A (101̄1)-oriented surface of FePt₄ (space group R3̄m) (7.1 Å slab) was studied in DFT (r2SCAN), where its surface formation energy equals 2.04 J/m^2.

A neutral Sn monovacancy (site 2 of 3) in Ni₃PdSn₄Sr₂ (space group P4̄m2) (30-atom simulation cell, with respect to the elemental phases) was studied in DFT (r2SCAN), where its defect formation enthalpy ΔHf equals 2.16 eV.

A (010)-oriented surface of PtSi₂ (space group Pnnm) (12.0 Å slab) was studied in HSE12+SOC (remark: doubtful: it includes the strain energy of another functional's geometry), where its surface formation energy equals 1.54 J/m^2.

Within hybrid DFT (HSE06), a (110)-oriented surface of CoFe₄NiPt₂ (space group P4mm) (9.4 Å slab) (remark: doubtful: it includes the strain energy of another functional's geometry) is found to have a surface formation energy of 2.07 J/m^2.

Within r2SCAN+SOC, the (10-11) surface of Ta2Mo5 (space group R-3m) (7.6 Å film) is found to have a surface formation energy of 3.47 J/m^2.

AgBaI₃ (space group C2/m) was studied in hybrid DFT (HSE06), where its calculated max. energy gap near EF equals 3.758 eV and its calculated energy of the lowest unoccupied state relative to the highest occupied state equals 3.758 eV.

Within DFT (r2SCAN), a (001)-oriented surface of CuTe₈V₄ (space group F4̄3m) (5.4 Å slab) is found to have a workfunction of 5.01 eV.

A (0001)-oriented surface of hexagonal H₃O₃Tb (7.0 Å slab) was studied in DFT (r2SCAN), where its surface formation energy equals 0.48 J/m^2.

A neutral Pt monovacancy (site 1 of 5) in Pt₁₂Sc₃Ta (space group P4/mmm) (32-atom simulation cell, with respect to the elemental phases) was studied in r2SCAN+D3(BJ), where its defect formation enthalpy ΔHf equals 2.52 eV.

A (311)-oriented surface of L12 Co₃Ti (5.3 Å slab) was studied in r2SCAN+rVV10 (remark: doubtful), where its density of states N(E) averaged over approximately EF ± 0.2 eV equals 0.714 states/eV per atom, its spin polarization around the Fermi energy equals -45.31 % and its highest spin magnetic moment among all atomic sites equals 1.881 μB.

Within PET-OMat-S (machine-learned potential), a neutral Si monovacancy in AlSc₂Si₂ (space group Immm) (40-atom simulation cell, with respect to the elemental phases) is found to have a defect formation enthalpy ΔHf of 1.69 eV.

Within hybrid DFT (HSE06), Se substituting for S (next to 2 S) in KTlS3 (space group Cc) (1 in 24) is found to have an a-axis lattice constant of 7.274 Å, a lattice parameter b of 10.37 Å, a c lattice constant of 7.421 Å, an average of the 2 shortest interatomic distances from the doping site of 2.225 Å and a volume change per atom of 0.323 %.

Bi₂CaIn₃ (space group C2/c) was studied in HSE12, where its density of states N(E) averaged over approximately EF ± 0.4 eV equals 0.339 states/eV per atom.

A substitutional Ti impurity at the Co site in CsCl-type CoSi (6.25% Ti substitution) was studied in DFT-LDA, where its density of states N(E) averaged over approximately EF ± 0.4 eV equals 0.658 states/eV per atom, its spin polarization around the Fermi energy equals -25.24 %, its net spin magnetization integrated over the cell equals 7.068 μB and its highest spin magnetic moment among all atomic sites equals 0.690 μB.

O₄TiV (space group Pmc2₁) was studied in DFT (PBEsol), where its formation energy per atom equals -2.68 eV atom⁻¹.

Within r2SCAN+SOC, Ir₅Ru₄ (space group I4/mmm) is found to have a density of states N(E) averaged over approximately EF ± 0.4 eV of 0.893 states/eV per atom.

The (100) surface of CaNi4Sb2 (space group P42/mnm) (7.5 Å film) was studied in DFT (PBEsol), where its surface formation energy equals 1.17 J/m^2.

Within DFT-LDA, a (110)-oriented surface of In₃Sr₄Zn (space group P4/mmm) (8.3 Å slab) (remark: doubtful) is found to have a density of states N(E) averaged over approximately EF ± 0.2 eV of 0.805 states/eV per atom.

Within HISS, a (101̄0)-oriented slab of FePt₂ (t ≈ 13 Å, outermost Fe atoms replaced with Mn) is found to have a net magnetic moment μ of 1.51 Bohr magnetons per atom.

Within HISS, HfZn₅Zr₄ (space group P4/mmm) is found to have a calculated VBM–CBM gap of 0.00 eV.

Within DFT (PBEsol), a (0001)-oriented surface of GaRh₂Sc₄ (space group R3̄m) (7.3 Å slab) is found to have a workfunction of 2.89 eV.

A substitutional W impurity at the Si site in β-O₇Si₂Y₂ (space group C2/m) (substitution level 1/6) was studied in MS1 (remark: doubtful: it includes the strain energy of another functional's geometry), where its substitutional energy equals 5.82 eV.

Within HSEsol, F₃KMn (space group P2₁/m) (remark: not the ground state) is found to have a net magnetic moment μ of 1.00 Bohr magnetons per atom.

Ru substituting for S (site 2 of 3) in HfS3 (space group P21/m) (16.7% Ru) was studied in DFT (r2SCAN) (remark: doubtful: the moment doesn't fit the electron count, so bands are partly filled on this k-mesh), where its calculated energy of the lowest unoccupied state relative to the highest occupied state equals 0.000 eV.